DFT results

With r2SCAN meta-GGA, we obtain for Al₆PSb₅ [No. 6] a density of 3.982 g/cm³, a mean distance to the nearest neighbour of 2.573 Å, a lattice constant a of 7.424 Å, a lattice constant b of 4.289 Å, a lattice constant c of 10.50 Å and a β of the conventional cell of 90.04 °. With DFT (PBE), we obtain for Be₄Se₃S [No. 215] a density of 3.807 g/cm³, a mean distance to the nearest neighbour of 2.179 Å, a lattice constant a of 5.105 Å, a mean distance from Se to its 4 nearest neighbours of 2.233 Å and a mean distance from S to its 4 nearest neighbours of 2.147 Å.